| crystal | case | functional | remark | result |
|---|---|---|---|---|
| a free-standing (100) film of 6 cation layers cut from cubic (fluorite, Fm-3m) CeO2 | with 1 × (3 O replaced by 2 N) on each face per 29 Å² cell | r²SCAN+rVV10 | not checked against measurements | mean bond length of surface nitrogen with 4 cation neighbours 2.30 angstrom; ⟨q_Bader⟩ of surface N_4c -1.38 e; mean bond length of surface oxygen with 2 cation neighbours 2.18 angstrom; ⟨q_Bader⟩ of surface O_2c -1.20 e; mean bond length of surface oxygen with 4 cation neighbours 2.36 angstrom; ⟨q_Bader⟩ of surface O_4c -1.23 e |
| M-phase (P21/c) Hf0.5Zr0.5O2 (110) film with 8 layers of metal ions and vacuum on both sides | Hf and Zr in alternate planes, with 1 × (3 O replaced by 2 N) on each face per 38 Å² cell | r²SCAN+rVV10 | not checked against measurements | average bond length of μ4-N in the interior of the film 2.14 angstrom; mean Bader charge of N bound to 4 cations inside the film -1.69 e |